Calculated properties

With DD-PBE0 on HSE06 geometries, we obtain for Hf-site Nb adjacent to Hf-site Zr in monoclinic hafnium dioxide in P2₁/c, no. 14 (charge 0, spin 1/2, about C1 symmetry) a total spin population on the Hf atoms of 0.03 electrons, a total spin population on the Nb atoms of 0.77 electrons, a total spin population on the O atoms of 0.19 electrons and a total spin population on the Zr atoms of 0.01 electrons.